Calculated properties

Q: What does r2SCAN+D3(BJ) give for monoclinic CuO2F2 (C2/m)?
A: The maximum site-projected spin moment is 0.777 Bohr magnetons.

Task: estimate the DFT-LDA result for the V_Zn^× defect in tetragonal MgCd2ZnSe4 (P-42m) (simulation box of 32 atoms).
Answer: maximum site-projected spin moment 0.000 Bohr magnetons

Q: What does DFT (r2SCAN) give for the (001) surface of tetragonal Ni8Sb (I4/mmm) (5.4 Å thick film)?
A: The maximum site-projected spin moment is 0.693 Bohr magnetons.

Task: estimate the DFT (r2SCAN) result for the (100) surface of orthorhombic Rb2VCl3F (Immm) (8.4 Å thick film) (remark: not the ground state).
Answer: maximum site-projected spin moment 2.336 Bohr magnetons